Calculated properties

1. gas-phase reaction AlH2Me → AlH + CH4: transition-state theory on ωB97M(2)//PBE0-D3(BJ) (remark: not checked against measurements) log10(k∞/s⁻¹) at 200 °C -22.1, log10(k∞/s⁻¹) at 300 °C -15.8, log10(k∞/s⁻¹) at 400 °C -11.4
2. amorphous In-Zn mixed oxide with a molar In-to-Zn ratio of 1:2, In atom (bonded to 5 O; to 6 O without the defect; 2.27 Å from the defect) at an O vacancy (charge 0; the missing O was bonded to 2 In and 2 Zn; nearest metals Zn at 1.5 Å, Zn at 1.6 Å, In at 2.3 Å, In at 2.6 Å and Zn at 2.9 Å): LAK on r²SCAN geometries (remark: such values missed their lab check, which had only other elements; a learned potential made the glass) indium-115 quadrupolar coupling C_Q -143 MHz
3. OH-terminated amorphous HfO2 (6.7 OH nm⁻²), surface Hf atom (bonded to 6 O, and to N of the adsorbate; 2.9 Å below the adsorbate-free surface's top heavy atom) beside intact adsorbed Mo(NMe2)4, surface concentration Γ = 0.84 nm⁻²: PBEsol ΔSCF on r²SCAN+rVV10 geometries (remark: its lab check passed, but had no case like this; one small patch, and a learned potential made the glass; a lower magnetic state wasn't used; at best metastable, as a reacted form is lower; less sure, as electrons probably drifted into a level that the hole pulls down; less sure for a transition metal in a compound) hafnium 4f7/2 core-electron binding energy shift (ΔCEBE) from the same level in the substrate 0.23 eV
4. beta-Si3N4 (P63/m), Mg on Si's site next to Mg on Si's site, charge -2, atom: N with 1 N at 1.58 Å, 1 Si at 1.76 Å and 2 Mg at 2.03 to 2.04 Å, 2.0 Å from the defect: r²SCAN net Bader charge on N in the ground state -1.47 e, Δq_Bader(N) relative to the pristine bulk 0.84 e
5. gaseous ZnCl2(OMe2), name: dichloro(dimethyl ether)zinc: G0W0@ωB97X-D3(BJ)//ωB97X-D3(BJ) (remark: not checked against measurements) electron binding energy of occupied level 14, numbered downward from the highest with degenerate levels taken together 17.9 eV, electron binding energy of occupied level 15, numbered downward from the highest with degenerate levels taken together 18.5 eV, electron binding energy of occupied level 16, numbered downward from the highest with degenerate levels taken together 22.7 eV, electron binding energy of occupied level 17, numbered downward from the highest with degenerate levels taken together 24.1 eV, electron binding energy of occupied level 18, numbered downward from the highest with degenerate levels taken together 24.6 eV, electron binding energy of occupied level 19, numbered downward from the highest with degenerate levels taken together 33.6 eV
6. amorphous Ga-Zn mixed oxide with a molar Ga-to-Zn ratio of 2:1, O atom (bonded to 3 Ga; 2.59 Å from the defect) at an O vacancy (charge 0; the missing O was bonded to 3 Ga; nearest metals Ga at 1.4 Å, Ga at 1.5 Å, Ga at 2.8 Å, Ga at 3.4 Å and Ga at 3.6 Å): r²SCAN (remark: such values missed their lab check; a learned potential made the glass; includes a lasting rearrangement of the glass) oxygen-17 quadrupolar coupling C_Q 6.55 MHz, electric field gradient asymmetry parameter 0.51
7. SiHCl3* on TaSi2(10-12) (Si-terminated) with 15.7 F per nm² pre-adsorbed, supercell area of 1.53 nm²: RPBE//rev-vdW-DF2 (remark: the same calculation in rev-vdW-DF2 missed its lab check on clean surfaces; the surface itself rearranges; the layer rearranges into a lower form than its reference; the layer has a lower arrangement that the search missed; the search may have missed a lower arrangement of the layer; may include a further rebuilding of the surface) energy of adsorption (negative = exothermic) 0.17 eV
8. gallium phosphide, defect pair of a gallium monovacancy and a silicon-on-gallium substitution (V(Ga)–Si(Ga)), charge +1, spin 3/2, about Cs symmetry, nucleus: P with 1 Si at 2.26 Å and 2 Ga at 2.40 Å, 3.87 Å from the atom with the most spin: DD-PBE0 on HSE06 geometries (remark: the ground state is unsure) Voronoi atomic spin population ρ 0.267 electrons
9. CH2CHCHCH2* → CH2CHCHCH* + H* on the Si-terminated (10-11) surface of hexagonal MoSi2: RPBE//rev-vdW-DF2 intrinsic activation energy of the surface step, from the adsorbed reactant 0.92 eV, apparent activation energy relative to the gas-phase reactant 0.33 eV
10. InGaZnO4 in the amorphous phase, O vacancy holding one H (charge 0; as H on metal; the missing O was bonded to 1 In, 1 Ga and 1 Zn; nearest metals Ga at 1.9 Å, Zn at 1.9 Å, In at 2.5 Å, Ga at 2.6 Å and In at 2.9 Å): HSE06 on r²SCAN geometries (remark: not checked against measurements; a learned potential made the glass; it may ionize in a larger cell; this form is never the stable one in HSE06) overall ESR hyperfine broadening from In, Ga and H nuclei (standard deviation σ) 84.4 mT, RMS field spread σ_B of the whole In, Ga and H EPR hyperfine pattern about its center of gravity (largest single-nucleus contribution excluded) 18.1 mT, participation ratio (PR) of the spin density as a fraction of a roughly 170-atom cell 0.034
11. SiGe:Cd (F-43m, N_Cd = 7.3×10²⁰ cm⁻³, 3.12% of Si sites), neutral dopants arranged periodically in an ordered alloy, fixed undoped r2SCAN cell, without spin-orbit interaction: HSE06 on r²SCAN geometries (remark: not checked against measurements; unreliable, as the coarse k-mesh may polarize the carriers falsely; its carriers are neither clearly free nor bound) CBM spin splitting (minority − majority) 0.014 eV
12. ZrSiO4 (I41/amd), P on Si's site next to a vacancy of Zr, charge 0, spin 1/2, about C1 symmetry, nucleus: O with 1 Si at 1.63 Å and 2 Zr at 2.13 to 2.33 Å, 2.76 Å from the atom with the most spin: HSE06 (remark: this charge is never the stable one) ¹⁷O isotropic hyperfine coupling constant -6.24 MHz, anisotropic part b of the ¹⁷O hyperfine interaction (A∥ = a_iso + 2b) -5.57 MHz, Voronoi atomic spin population ρ 0.029 electrons, PAW-sphere s spin population of the atom 0.001 electrons, atomic p spin population ρ_p (PAW sphere) 0.027 electrons
13. chlorinated rutile TiO2(110), with 2.6 terminal Cl and 2.6 bridging Cl per nm², F atom (bonded to Ti of the surface) of reacted F2 (split into 2 × F (on Ti)), surface concentration Γ = 0.87 nm⁻²: PBEsol ΔSCF on r²SCAN+rVV10 geometries (remark: not checked against measurements; other products may be lower) ΔBE(F 1s) vs. F bonded to F in F2(g) -6.53 eV
14. clean (100) facet of TiC, ordered monolayer of the amine C4H11N (R-NH2 → RNH2*, R = butyl), surface density 5.36 molecules per nm², 1 in each cell: rev-vdW-DF2 (remark: this kind of calculation missed its lab check) d_SAM (top uncoated-surface atom to top adsorbate atom, excl. H) 6.9 Å
15. the reaction CH2C(CH2)N* → CH2CN* + CH2* on Al-terminated NiAl(100): optB88-vdW//rev-vdW-DF2 (remark: not checked against measurements) ΔE_rxn (species adsorbed separately) 0.51 eV
16. amorphous InGaZnO_x (In/Ga/Zn molar ratio 1/3/6), O atom (bonded to 2 Ga and 1 Zn; 3.13 Å from the defect) at an O vacancy holding one H (charge -1; as H on metal; the missing O was bonded to 2 Ga and 2 Zn; nearest metals Zn at 1.8 Å, Zn at 2.2 Å, Ga at 2.7 Å, Ga at 3.1 Å and Ga at 3.4 Å): r²SCAN (remark: not checked against measurements; a learned potential made the glass; it may ionize in a larger cell; metals trap two of the electrons, and in HSE06 such forms are almost never as stable as charge +1; without the cell's charged background, about 0.2 eV higher per unit of positive charge; with the core hole its sign may differ) O 1s BE shift (initial state only) vs. mean O BE of the defect-free film -0.01 eV, O 1s binding energy shift in the initial-state approximation, relative to the same atom without the defect -0.45 eV